Simulation summary

We ran r2SCAN on an arsenic-on-selenium substitution (As_{Se}) in a sheet of Ga4TeSeS2 (on 1 of 4 sublattice sites) (remark: doubtful) and found that its EA is 5.2 eV. We ran r2SCAN+SOC on a (001)-oriented surface of AlAu (#129) (10.5 Å thin film) (remark: doubtful) and found that its electronic DOS in a window of about ±0.2 eV centered on the Fermi energy is 0.263 states/eV per atom. We ran r2SCAN+D3(BJ) on a selenium-on-chlorine substitution (Se_{Cl}) (site 2 of 2) in InClBr2 (#1) (on 1 of 8 sublattice sites) and found that its M_tot per cell is 1 Bohr magnetons and its maximum local spin moment is 0.679 Bohr magnetons. When Zr4InGe (P4/mcc) is calculated with HSE06, the electronic DOS in a window of about ±0.4 eV centered on the Fermi energy is 0.657 states/eV per atom. When a neutral vanadium-on-tellurium antisite (site 5 of 5) in V2Mo2S3Te5 (#156) (pure-element reservoirs, 36-atom supercell) is calculated with SOGGA (remark: doubtful: it includes the strain energy of another functional's geometry), the defect formation energy is 2.1 eV. We ran r2SCAN on a (010)-oriented surface of Al2Ga3As4Sb (#8) (6.1 Å thin film) and found that its calculated E_gap is 0.5 eV. We ran SevenNet-0+D3(BJ) (machine-learned potential) on a neutral O vacancy in LaZrNO2 (Pnma) (40-atom cell, from the pure elements) and found that its defect formation energy is 6.4 eV. When a sheet of SnPtS3Se (Cm) (2 layers) is calculated with HISS+SOC (remark: doubtful), the ionization energy is 7.1 eV.